Computed values

* monoclinic HfO2 [P21/c], C on O's site next to Si on Hf's site, on the O site with 4 Hf neighbours at a mean 2.20 Å, net spin 1 μB at charge +1 and 0 μB at charge 0: DD-r2SCAN (remark: it has rearranged away from the named sites; one charge is never the lowest (negative U); the host also self-traps holes; such values missed their lab check) emission linewidth at 0 K for hole capture by the 0 charge state 0.55 eV
* third intermediate in the aqueous cleavage of the Si-O bond of Si(NH2)(OH)2-OSiH3 (a cluster model of silicon oxynitride) by two HF, 3 further explicit waters, etchant at 1 mol/L, its parts already together, associative path; at this point: adduct: B3LYP-D4/C-PCM internuclear distance of the scissile Si–O bond to the leaving group 1.897 angstrom
* bare Al2O3(0001) in the α phase, one impact of a neutral 50 eV Ar atom, incident along the normal, aimed at a point 0.1 Å from the highest Al atom, on a line that passes 0.10 Å from Al at the top and 1.61 Å from O 0.1 Å below the top, slab at 0 K: r2SCAN molecular dynamics (remark: not checked against measurements; one trajectory, not a mean) number of unhealed bond breaks in the slab 0.00
* bare β-Si3N4(0001), reaction Ti(NMe2)4 → Ti(NMe2)3* + NMe2* (dissociative adsorption), periodic cell with a 1.50 nm² cross section: r2SCAN+rVV10 (remark: not checked against measurements) initial-state adsorption energy ΔE_ads (negative if energetically favourable) -5.94 eV, ΔE from isolated reactants to the product in its lowest-energy configuration found -5.84 eV
* In-Ga-Zn oxide (amorphous, 1:4:1 metal atomic ratio), O atom (bonded to 1 In, 2 Ga and 1 Zn; 3.23 Å from the defect) at interstitial H (charge -1; as a hydroxyl; nearest metals Ga at 2.4 Å, In at 2.7 Å, Ga at 3.0 Å, Ga at 3.3 Å and Ga at 3.4 Å): r2SCAN meta-GGA (remark: such values missed their lab check; a learned potential made the glass; metals trap two of the electrons, and in HSE06 such forms are almost never as stable as charge +1; includes a lasting rearrangement of the glass) ¹⁷O NMR quadrupolar coupling parameter C_Q -1.46 MHz, η (EFG) 0.54
* beta-Ga2O3 [C2/m], Os on Ga's site, on the Ga site with 6 O neighbours at a mean 2.00 Å, net spin 3 μB at charge +2 and 2 μB at charge +1: r2SCAN meta-GGA (remark: such values missed their lab check) full width at half maximum of the emission band at 0 K for electron capture at charge +2 0.51 eV
* amorphous In2O3, In atom (bonded to 5 O and 1 H; to 6 O without the defect; 2.13 Å from the defect) at an O vacancy holding one H (charge +1; as H on metal; the missing O was bonded to 4 In; nearest metals In at 2.0 Å, In at 2.3 Å, In at 2.4 Å, In at 2.8 Å and In at 4.0 Å): HSE06 on r2SCAN geometries (remark: such values missed their lab check, which had only other elements; a learned potential made the glass) indium-115 quadrupolar coupling C_Q -248 MHz
* amorphous In-Zn mixed oxide with a molar In-to-Zn ratio of 5:1, O atom (bonded to 4 In; to 3 In without the defect; 2.74 Å from the defect) at interstitial H (charge -1; as H on metal; nearest metals In at 1.9 Å, In at 2.0 Å, In at 2.9 Å, In at 3.1 Å and In at 3.3 Å): r2SCAN meta-GGA (remark: such values missed their lab check; a learned potential made the glass; usually not the lowest form at this charge; includes a lasting rearrangement of the glass) ¹⁷O NMR quadrupolar coupling parameter C_Q -2.56 MHz, η (EFG) 0.39
* amorphous SiO2 on amorphous InGaZnO4, Ga atom (bonded to 4 O at 1.81 to 1.97 Å; 2.7 Å from the defect's centre; 3.0 Å into the amorphous InGaZnO4 from the interface) at an O vacancy with added Cl (charge +1; 2.5 Å into the amorphous InGaZnO4 from the interface) in a stack: PBEsol ΔSCF on HSE06 geometries (remark: atoms' shifts narrowly missed their lab check; one small model of the interface; includes a wider rearrangement of the stack) Ga 2p CLS vs. the same atom with the defect absent 0.45 eV, Ga 2p binding-energy shift excluding final-state screening, vs. the same atom with no defect 0.51 eV, contribution of final-state screening to the gallium 2p XPS shift compared with the same atom without the defect -0.06 eV
* cleavage of the Ta–O bond by aqueous F⁻ in the TaO(OH)2-OTaO(OH)2 cluster model of Ta2O5, 3 extra explicit H2O, [etchant] = 1 M, incoming ligand coordinates to the metal first: PBE0-D3(BJ)/SMD//B3LYP-D4 (remark: this method missed its lab check; the metal has fewer neighbors than in many solids, so may react far more easily than its film; the metal may hold too few waters; ωB97M-V's barriers on metals are below measured ones; forms with a further bridge, which can be much lower, were left out) log10 of the Eyring rate constant per bond (s⁻¹) at 25 °C and 1 M etchant 2.9
* α-cristobalite SiO2(101) with 4.9 single silanols per nm², band of the O-H stretch of OH bonded to Si (one mode per cell) at the reacting site after the step O-MoOCl3* + H2S → O-MoOCl2(SH)* + HCl (earlier: MoOCl4 binds at O-H and loses Cl as HCl), 1.6 nm² cell: DFT (PBEsol) (remark: such values missed their lab check in r2SCAN+rVV10; the product may have lower forms) harmonic vibrational wavenumber ν̃ 3712 1/cm
* VSi2 [P6_222, No. 180], unsupported (0001) film with a thickness of 1.9 nm, made, 9-layer slab: r2SCAN meta-GGA (remark: magnetic here, unlike the bulk, perhaps spuriously) highest atom-resolved magnetic moment 1.40 μ_B, lowest site magnetic moment (largest moment taken as positive) -0.02 μ_B, sum of local magnetic moments per 27-atom cell 4.10 μ_B
* polar orthorhombic HfO2 (space group Pca2_1) with 3.12% of the cations replaced by Ba and 3.12% by W, no applied stress, one quasirandom Hf30BaWO64 supercell, single-domain homogeneous reversal, Pbcm-mediated, O crossing from one side of the cation planes to the other: DFT (PBEsol) (remark: the same calculation in r2SCAN+rVV10 missed its lab check; real films switch at far lower fields) intrinsic Ec from the steepest slope of the path (forward) 17.4 MV/cm, intrinsic Ec from the steepest slope of the path (backward) 20.1 MV/cm
* wet-chemical oxidation of the Ge-Ge bond in the germanium model cluster Ge(OH)3-GeH3 by aqueous H2O2 containing F⁻, 3 additional explicit water molecules, 1 M preassociated etchant, stepwise oxidation: ωB97M-V/C-PCM//B3LYP-D4 (remark: this method missed its lab check) G(reactant complex) − G(separated reactants) at 25 °C 2.5 kJ mol⁻¹, ΔG‡(TS1) vs. separated reactants (Ge–O formation + H transfer, 25 °C) 36.4 kJ mol⁻¹, free energy of the adduct intermediate relative to the isolated reactants at 25 °C 32.0 kJ mol⁻¹, Gibbs free energy change from the separated reactants to the product complex at 25 °C -357.8 kJ mol⁻¹
* a shorted capacitor of polar (Pca21) Hf0.5Zr0.5O2 (001) between Si-ended CoSi2(001) electrodes, 8 cation planes thick, ordered alloy, fluorite-type CoSi2 strained to fit the film, abrupt single-domain model, polarization counted from cubic fluorite, with 1/2 F added for each outermost cation at its top interface, polarized toward the top interface: r2SCAN+rVV10 (remark: not checked against measurements; the electrode is strained by up to 5.1%) Δ(E_CBM − EF) at the top interface relative to the stoichiometric termination 0.01 eV
* reaction Co(CH2CHCH2)(CO)3* → Co(CH2CHCH2)(CO)2* + CO* on Si-terminated CoSi2(111) precovered with 2.7 N(CH3)2 per nm², simulation cell of 1.49 nm² in the surface plane: rev-vdW-DF2 (remark: this method missed its lab check on clean surfaces' barriers; the path may rise further; only an estimate, as no saddle converged) reaction barrier measured from the adsorbed reactant 0.37 eV
* Ge(111) surface with each topmost Ge atom bonded to one H atom, etch step (*Ge)SiH(OH)2 + H2O(g) → *GeH + SiH(OH)3(g) (H2O breaking the last Si-Ge back bond), periodic slab with a lateral area of 1.25 nm²: HSE06-D3(BJ)//r2SCAN+rVV10 with a CCSD(T) cluster correction (remark: r2SCAN+rVV10 missed its lab check on barriers) activation barrier relative to the adsorbed reactants 1.20 eV, TS energy relative to isolated reactants 0.83 eV, energy barrier for the back reaction from the adsorbed product complex 1.82 eV
* InGaZnO4 in the amorphous phase, In atom (bonded to 4 O and 1 H; to 5 O without the defect; 1.85 Å from the defect) at an O vacancy holding one H (charge -1; as H on metal; the missing O was bonded to 2 In, 1 Ga and 1 Zn; nearest metals In at 1.8 Å, Zn at 1.9 Å, Ga at 2.3 Å, In at 2.6 Å and Zn at 3.0 Å): r2SCAN meta-GGA (remark: not checked against measurements; a learned potential made the glass; it may ionize in a larger cell; metals trap two of the electrons, and in HSE06 such forms are almost never as stable as charge +1; without the cell's charged background, about 0.2 eV higher per unit of positive charge; with the core hole its sign may differ) initial-state In 1s core-level shift (CLS) from the mean In binding energy in the defect-free film -0.58 eV, initial-state In 1s core-level binding energy shift relative to the same atom in the defect-free structure -0.17 eV
* atomic H adsorbed on Si-terminated MnP-type RhSi(011) (axes b < a < c) precovered with 8.2 I per nm², 1.58 nm² cell: rev-vdW-DF2 shortest H–Rh bond length between adsorbate and surface 1.59 angstrom
* amorphous In-Zn oxide (In:Zn = 2:1), O atom (bonded to 2 In and 2 Zn; 2.64 Å from the defect) at an O vacancy holding one H (charge +1; as H on metal; the missing O was bonded to 3 In; nearest metals In at 2.0 Å, In at 2.3 Å, In at 2.4 Å, In at 3.1 Å and In at 3.2 Å): LAK on r2SCAN geometries (remark: such values missed their lab check; a learned potential made the glass; the structure isn't a minimum in HSE06) ¹⁷O NMR quadrupolar coupling parameter C_Q -2.34 MHz
* Si(100)(2×1) with 0.5 ML OH and 0.5 ML H paired on each dimer, with OH confined to one side of the row, C atom (in a molecule with no bond to the surface; bonded to H, C and N; C-C 1.37 Å, C-N 1.37 Å) of intact adsorbed imidazole, surface coverage 0.85 nm⁻²: PBEsol ΔSCF on r2SCAN+rVV10 geometries (remark: not checked against measurements; the surface is metastable, as it has a lower form) core-level C 1s binding-energy shift (relative to C bonded to H, C and N in gaseous imidazole, 1.37 and 1.37 Å from its heavy neighbours) -0.32 eV
* breaking of the Ti-O bond by HF(aq) in titanium silicate modeled as the cluster Ti(OSiH3)2(OH)-OSiH3, 3 extra explicit H2O, [etchant] = 1 M, incoming ligand coordinates to the metal first: PBE0-D3(BJ)/SMD//B3LYP-D4 (remark: this method missed its lab check; the metal has fewer neighbors than in many solids, so may react far more easily than its film; the metal may hold too few waters; ωB97M-V's barriers on metals are below measured ones; forms with a further bridge, which can be much lower, were left out) effective activation Gibbs energy at 25 °C (maximum rise above the lowest preceding minimum, reactants included) 46.7 kJ mol⁻¹, log10 of the Eyring rate constant per bond (s⁻¹) at 25 °C and 1 M etchant 4.6
* In-Ga-Zn oxide (amorphous, 4:1:1 metal atomic ratio), In atom (bonded to 6 O; 2.67 Å from the defect) at two interstitial H from a split H2 (charge 0; as one H on metal and a hydroxyl; the metals nearest to either H are In at 1.8 Å, In at 2.6 Å, In at 2.6 Å, In at 2.6 Å and In at 2.7 Å): r2SCAN meta-GGA (remark: such values missed their lab check, which had only other elements; a learned potential made the glass) indium-115 quadrupolar coupling C_Q -165 MHz, η (EFG) 0.71
* Mg/Hf co-substituted AlN in the layered hexagonal phase, kept flat, with cation-site fractions of 8.33% and 8.33%, respectively, pinned to the wurtzite polymorph's (0001) surface mesh, biaxial in-plane strain of +3%, cation disorder from a single Al40Mg4Hf4N48 SQS: r2SCAN+rVV10 mean net Bader charge of Al 2.52 e, mean net Bader charge of Mg 1.70 e, mean net Bader charge of Hf 2.34 e, mean net Bader charge of N -2.44 e